Crystal, Case, Functional, Remark, Result
CuPd(110) on BaWO4(101) (scheelite structure), -, r2SCAN+rVV10, this method failed a lab check: a work of adhesion's change between two substrates, ideal work of separation (W_sep) 0.63 J/m²; work of adhesion (capped at twice the metal surface energy) 0.63 J/m²; contact angle (CA) 133 deg
Fm-3m DyH2(111) on Pmmn Cu3Sn(100), -, r2SCAN+rVV10, -, separation work 1.75 J/m²; minimum interfacial distance 1.78 Å; Φ(DyH2) − Φ(Cu3Sn) -1.79 eV
film of hexagonal Zn(0001) on cubic NdPdBi(110), -, r2SCAN+rVV10, this method failed a lab check: work of separation, separation work 1.41 J/m²
film of VNi2 on α-Ga2O3(11-20), -, r2SCAN with HSE06 band edges, this method failed its lab check, n-type Schottky barrier 0.50 eV; p-type Schottky barrier 4.13 eV
"crystalline W gate on a-ZrO2, with 7 O/nm² at the interface", -, r²SCAN, a learned potential made the glass; this method failed its lab check, WF_eff 3.861 eV
GaN with an a-Ba2La2O5 overlayer, -, r2SCAN with hybrid band edges, a learned potential made the glass; this method failed a lab check: barrier for electrons, conduction band offset (Ba2La2O5 relative to GaN) 1.217 eV
I4/mcm CuAl2(211) on Cmcm InPO4(112), -, r2SCAN+rVV10, -, minimum interfacial distance 1.77 Å; interface dipole -1.19 eV
Fm-3m Ac(110) on I-42d ZnSiAs2(110), -, r2SCAN+rVV10, -, minimum interfacial distance 3.02 Å; interface dipole -1.68 eV
film of In on SiGe(110), -, r2SCAN with HSE06 band edges, -, n-type Schottky barrier 0.88 eV; p-type Schottky barrier 0.15 eV
film of TaPt3 on AlN(0001), -, r²SCAN, -, interface energy per unit area 2.25 J/m²
film of orthorhombic Si2N2O(110) on orthorhombic ZrO2(100), -, r2SCAN+rVV10, -, separation work 2.68 J/m²; minimum interfacial distance 1.66 Å; interface dipole 0.66 eV
Cu(111) on InTaO4(010) (wolframite structure), -, r2SCAN+rVV10 with HSE06 band edges, -, n-type Schottky barrier 1.95 eV
Si→Al substitution at the Pt2Si(001)/Si(001) junction interface, 1.69×10¹⁴ per cm², HSE06, the contact is strongly strained; an idealized interface; the same calculation in r2SCAN failed its lab check, interfacial segregation energy (Si bulk reference) -1.48 eV; interface segregation energy with respect to a bulk-like site in Pt2Si 0.01 eV; impurity energy in bulk Pt2Si relative to bulk silicon -1.49 eV
film of PdSn3 on β-Ga2O3(001), -, r2SCAN with HSE06 band edges, this method failed its lab check, n-type Schottky barrier 1.21 eV; p-type Schottky barrier 2.97 eV
Ag(111) on an orthorhombic perovskite-type LaScO3(010) substrate, -, r2SCAN+rVV10, -, metal–substrate distance 2.09 Å
hexagonal WS2(0001) covered by hexagonal BeO(0001)A, -, r2SCAN+rVV10 with HSE06 band edges, -, VBO (BeO − WS2) -2.11 eV; CBO (BeO − WS2) 5.98 eV